Simulation summary

Crystal, Space group, System, Method, DOS within ~0.2 eV of EF [states/eV per atom], E_strain [meV atom⁻¹], Mean in-plane stress σ∥ (positive = tensile) [GPa]
Si7C, #38, -2.4% (001) biaxial strain, GFN1-xTB (tight binding), 0.138, 10.09, -3.614